Formula	Space group	Method	Modulus of elasticity in shear [GPa]	Young modulus [GPa]
KSbS2	C2/c, No. 15	GGA-PBEsol	9	24
Ba2Ag2O5	Pbam	r²SCAN	46	119
NiGa32As32	R3m, No. 160	r²SCAN	46	114
BaSr2CuSbTe2	P63/mmc	r2SCAN+rVV10	27	67